DFT results

formula  space group  case  theory  remark  result
α-CaF2  -  Br hopping between interstitial positions, path: the lowest for long-range travel, charge +1  DFT-PBEsol  not checked against measurements  ΔP_min, lowest principal value of the transition-state elastic dipole tensor less the orientational average of the ground-state one (P > 0 for expansion) -5.7 eV; middle eigenvalue of ΔP = P_saddle − ⟨P_ground state⟩, with ⟨ ⟩ the average over orientations (positive for lattice expansion) -1.8 eV; largest eigenvalue of ΔP_ij = P_ij(saddle) − ⟨P_ij(ground state)⟩ averaged over orientations (positive for lattice expansion) 0.6 eV
single Ge adatom on a WS2 monolayer  -  -  r2SCAN+rVV10  this method missed its lab check on barriers  lowest hopping diffusion barrier 0.429 eV
amorphous In-Ga-Zn-O (In:Ga:Zn = 2:1:2)  -  Zn atom (bonded to 4 O at 1.89 to 2.05 Å), defect-free, quenched sample 6  DFT-r2SCAN  such values missed their lab check; a learned potential made the glass  ⁶⁷Zn NMR quadrupolar coupling parameter C_Q -25.7 MHz; asymmetry η_Q of the quadrupole coupling tensor 0.42
4H-SiC  P6_3mc  Cl interstitial defect, 4H polytype, charge +1, no free-carrier scattering, 1e20 defects/cm³, averaged over directions  PBEsol (partly with r2SCAN force constants) + T-matrix and Boltzmann transport  the same calculation in r2SCAN missed its lab check on dopants that give free carriers; the defect's scattering is probably a little low  lattice thermal conductivity κ_L at 200 K 350 W m⁻¹ K⁻¹; lattice thermal conductivity κ_L at 400 K 142 W m⁻¹ K⁻¹; lattice thermal conductivity κ_L at 600 K 95.7 W m⁻¹ K⁻¹
GaAs  -  Ag on the Ga site, net spin 1 μB at charge -1 and 0 μB at charge -2  HISS  such values missed their lab check  free-to-bound emission linewidth at 0 K (electron capture in charge state -1) 0.12 eV; PL FWHM (0 K, hole capture, initial charge -2) 0.11 eV
As2Se3 in the amorphous state  -  one NH3 molecule, at one cell's lowest site, centred 2.2 Å from the nearest atom of the undisturbed glass, closest contact N to As 2.38 Å, at rest  r2SCAN+rVV10  a learned potential made the glass; counted from a lower form of the glass  7th highest harmonic vibrational wavenumber of the guest in the rigid glass 520 cm-1; 8th highest harmonic vibrational wavenumber of the guest in the rigid glass 480 cm-1; 9th highest harmonic vibrational wavenumber of the guest in the rigid glass 220 cm-1; 10th highest harmonic vibrational wavenumber of the guest in the rigid glass 200 cm-1; 11th highest harmonic vibrational wavenumber of the guest in the rigid glass 150 cm-1; 12th highest harmonic vibrational wavenumber of the guest in the rigid glass 120 cm-1
initially clean TiN(100) in which N is replaced by 3 Cl, 2.8 per square nanometre  -  recoil ejection of N from the surface, kick along the outward normal to the N atom, which has 4 N-Ti bonds to the surface and lies 2.65 Å below the highest atom, 0.71 nm² cell at 0 K, one trajectory after a recoil of 11.79 eV  r2SCAN molecular dynamics  -  restoring force on N at 66.49 fs 1.07 eV/Å; restoring force on N at 122 fs 0.29 eV/Å; restoring force on N at 144.46 fs -0.97 eV/Å; restoring force on N at 160.36 fs -0.25 eV/Å; restoring force on N at 174.63 fs -0.02 eV/Å
In2O3 in the amorphous state  -  reaction In-O + H2 → In-H + H-O of one molecule with one In-O bond, at one 2.13 Å bond picked for a low transition state, with the attacked In bonded to 5 O, and the leaving O to 4 In at angles of 102°, 112° and 141° to the bond  r2SCAN on r2SCAN+rVV10 geometries  not checked against measurements; a learned potential made the glass; other bonds change too; the search is unsure in glasses with a metal; includes a lasting rearrangement of the glass  energy of the pre-reaction complex relative to the gas-phase molecule and the bare glass 0.93 eV
amorphous Si2N2O slab with 1.7 NH2, 3.4 OH and 3.4 NH per square nanometre, after adsorbing 5.1 HF per square nanometre  -  1.18 nm² cell  r2SCAN+rVV10  a rebuilt layer, which a real surface needn't reach; one patch of a glass that a learned potential made; the starting surface has a lower form  back bonds broken per computational cell 10
hexagonal La2O3  P-3m1  Hf on La's site next to Sr on La's site, charge 0, on the O site with 4 La at 2.37 to 2.45 Å, atom: Hf with 6 O at 2.08 to 2.20 Å, part of the defect  DFT-r2SCAN  -  Hf Bader charge q (ground state) 2.59 e
Mo in place of one Ti atom 1.3 Å below the Si-terminated C49-TiSi2(021) surface  -  axes a < c < b  r2SCAN+rVV10 on rescaled rev-vdW-DF2 geometries  the same calculation in rev-vdW-DF2 missed its lab check on pure metals; the real surface would probably be partly covered by its own adatoms  substitution energy E_sub (Mo on the Ti site, elemental solid reference states) 0.89 eV; segregation energy relative to the equivalent site 4.5 Å below the surface (negative if this site is favored) -0.18 eV
hydroxylated (0001) surface of α-Al2O3 with a bridging OH density of 15.3 nm⁻²  -  adsorbed product of the step O-H* + W(NtBu)2(NMe2)2 → O-W(NtBu)2(NMe2)* + HNMe2, coverage 0.73 per nm²  r2SCAN on r2SCAN+rVV10 geometries  the product may have lower forms  adsorption-induced vacuum level shift ΔE_vac (relative to the surface without adsorbate) 0.49 eV
diamond cubic Si  Fd-3m  Ga on Si's site next to Pt on Si's site, charge 0, spin 1/2, about Cs symmetry, nucleus: Pt with 3 Si at 2.33 to 2.35 Å and 1 Ga at 2.50 Å, part of the defect and with the most spin  PBEsol on HSE06 geometries  -  Voronoi atomic spin population ρ 0.168 electrons
monoclinic ZrO2  P2_1/c  Tc on the Zr site, charge -1, spin 1, about C1 symmetry, nucleus: O with 3 Zr at 2.09 to 2.16 Å, 2.71 Å from the atom with the most spin  DFT-HSE06  -  p-orbital spin population in the atom's PAW sphere 0.024 electrons
ZnO  -  Zn vacancy complexed with Ag on the Zn site, charge +1, spin 1, about C1 symmetry, nucleus: O with 3 Zn at 1.96 to 2.00 Å and 1 Ag at 2.25 Å, 6.22 Å from the atom with the most spin  r2SCAN on HSE06 geometries  the ground state is unsure  oxygen-17 quadrupole coupling constant (QCC) -3.37 MHz; Voronoi atomic spin population ρ -0.009 electrons
MgO  Fm-3m  Al on Mg's site next to N on O's site, charge +1, spin 1/2, about C2v symmetry, nucleus: Mg with 5 O at 2.10 to 2.11 Å and 1 N at 2.24 Å, 2.24 Å from the atom with the most spin  DFT-HSE06  -  ²⁵Mg NQCC 0.90 MHz; Voronoi atomic spin population ρ -0.003 electrons; N_s↑ − N_s↓ in the atom's PAW sphere -0.001 electrons; p-orbital spin population in the atom's PAW sphere -0.001 electrons
layered hexagonal phase of ZnO with a manganese cation fraction of 8.33%, constrained to stay flat  -  stress-free, one quasi-random Zn44Mn4O48 cell  r2SCAN+rVV10  not checked against measurements  unit-cell parameter a 3.428 Å; c-axis length 4.446 Å
the reaction MoO2I2* → MoOI2* + O* on Mo(110) precovered with 10.7 O per nm²  -  1.12 nm² cell  harmonic transition-state theory on rev-vdW-DF2  this method missed its lab check on clean surfaces' barriers; the layer rearranges into a higher form than its reference, and a lower one may exist; it may split as it lands; the layer has a lower arrangement that the search missed; the barrier may be far too high, as the path may not begin at the reactant's lowest pose  log10 of the forward rate coefficient in s⁻¹ at 200 °C 5.8; log10 of the forward rate coefficient in s⁻¹ at 300 °C 7.0; log10 of the forward rate coefficient in s⁻¹ at 400 °C 7.8
tetragonal (P42/nmc) phase of Hf0.5Zr0.5O2 with cation-site Y on 12.5% of cation sites and anion-site F on 6.25% of anion sites  -  stress-free, one quasi-random Hf14Zr14Y4O60F4 cell  DFT-r2SCAN  not checked against measurements  pseudocubic lattice parameter, shortest axis 5.119 Å; length of the middle pseudocubic axis 5.120 Å; longest edge of the pseudocubic cell 5.250 Å
monoclinic HfO2  P21/c  F on O's site next to Zr on Hf's site, charge 0, spin 1/2, on the O site with 3 Hf at a mean 2.08 Å, about C1 symmetry, nucleus: Zr with 6 O at 2.13 to 2.27 Å and 1 F at 2.22 Å, part of the defect and with the most spin  r2SCAN on HSE06 geometries  hardly checked against measurements for such a metal; the orbital term is left out, and may be large; the isotropic part lacks core polarization; in a test radical the isotropic part was over 25% off the all-electron value  b(⁹¹Zr) (axial hf coupling, A∥ = a + 2b) -13.8 MHz
reaction Ni(tmeda)(C2H4)Cl* → Ni(tmeda)Cl* + C2H4* on Al-terminated Ni2Al3(10-11)  -  tmeda: tetramethylethylenediamine  rev-vdW-DF2  this method puts whole depositions too far uphill  reaction energy relative to isolated adsorbed species, without coadsorbate interactions -2.11 eV
HfSiO4  I4_1/amd  W on the Hf site, with the pure elements as reservoirs  rev-vdW-DF2 with HSE06 band edges  not checked against measurements  defect formation energy at mid-gap 6.67 eV; most stable charge state with the Fermi level at midgap 1 e
the reaction cyclo[CCH2CH2CHCHCH2CHCH]* → cyclo[CCH2CH2CHCCH2CHCH]* + H* on Rh(100)  -  -  harmonic transition-state theory on r2SCAN+rVV10//rev-vdW-DF2  the same calculation in rev-vdW-DF2 missed its lab check on barriers  log10 of the forward rate coefficient in s⁻¹ at 200 °C 11.2; log10 of the forward rate coefficient in s⁻¹ at 300 °C 11.5; log10 of the forward rate coefficient in s⁻¹ at 400 °C 11.8; log10 of the site-normalized backward rate constant in s⁻¹ at unit coverages, 300 °C 7.7
amorphous-phase Ti48Al12N40  -  melt-quenched  DFT-PBEsol  a learned potential made the glass  mass density 4.48 g/cm^3
CH adsorbed on the O-precovered (12.1 nm⁻²), Si-terminated (112) surface of tetragonal WSi2  -  1.24 nm² cell  optB88-vdW//rev-vdW-DF2  the same calculation in rev-vdW-DF2 missed its lab check on clean surfaces; the surface itself rearranges; the layer rearranges into a higher form than its reference, and a lower one may exist; may include a further rebuilding of the surface  formation energy relative to CH4(g) and H2(g) 1.49 eV; adsorption energy penalty vs. the clean surface (positive = weaker binding) 0.73 eV
Ta  Im-3m  F atoms randomly occupying interstitial sites, 3.0 per 100 lattice sites  DFT-PBEsol  -  closest F···F contact 2.27 Å; shortest F–Ta distance 2.05 Å; closest Ta···Ta contact 2.59 Å
α-cristobalite SiO2(101) with 4.9 single silanols per nm²  -  band of the Si-O stretch of OH bonded to Si (mixed with the motion of the slab's own bonds; 4 modes per cell) at the reacting site before the step Mg-O-H* + HfCl4 → Mg-O-HfCl3* + HCl (earlier: MgCp2 binds at O-H and loses Cp as CpH, then H2O replaces the grafted group's Cp with OH, releasing CpH), 1.6 nm² cell  rev-vdW-DF2  such values missed their lab check in r2SCAN+rVV10; other bonds also changed, which the equation doesn't show  intensity-weighted centroid of the harmonic frequencies 876 cm-1
WC  P-6m2  Ti diffusing by the vacancy mechanism, on W's site, paired with a vacancy of W  DFT-r2SCAN  not checked against measurements; may not be converged with the cell's size  E_b(solute–vacancy), with E_b > 0 for attraction 0.46 eV
Al(CH3)3* → Al(CH3)2* + CH3* step on a mixed Al/Sc-terminated Al3Sc(111) slab carrying 8.6 co-adsorbed Cl per nm²  -  1.16 nm² cell  RPBE//rev-vdW-DF2  the layer rearranges into a higher form than its reference, and a lower one may exist  reverse activation energy relative to the separately adsorbed products 1.96 eV
diffusion of the interstitial C along the coincidence interface of Si-terminated CoSi2(111) with bcc Ta(110)  -  matched at 5:8 surface cells, rotated by 24.7°, Ta strained by 0.5% and -1.5%  DFT-r2SCAN  this method missed its lab check; an idealized interface; the defect probably lies lower away from the interface; the defect's lowest form includes an antisite, and might come apart; some host atoms leave their sites in the lowest form  minimum migration barrier over directions, relative to the bulk value -0.26 eV; migration barrier in the easiest direction minus the bulk's, plus the segregation energy -3.28 eV
interstitial H in amorphous In-Mg oxide (In:Mg = 5:1)  -  mean over sites  DFT-r2SCAN  a learned potential made the glass; not checked against measurements; leaves out levels buried in the valence band, so may be too shallow; some of its traps are shallow in r2SCAN, and may ionise in a larger cell  filled defect level E_d − E_CBM (Kohn-Sham), charge -1, as a hydroxyl beside two trapped electrons -0.19 eV
SiH(NMe2)3 adsorbed on fluorinated β-Ga2O3(010), with 2.9 terminal F and 8.7 bridging F per nm²  -  coverage 0.73 per nm², intact  r2SCAN+rVV10  the surface is metastable, as it has a lower form  shortest bond from adsorbate N to surface Ga 2.00 Å; shortest bond from adsorbate Si to surface F 1.80 Å; largest change in silicon-nitrogen bond length on adsorption 0.195 Å; largest change in carbon-nitrogen bond length on adsorption 0.061 Å; largest change in carbon-hydrogen bond length on adsorption -0.015 Å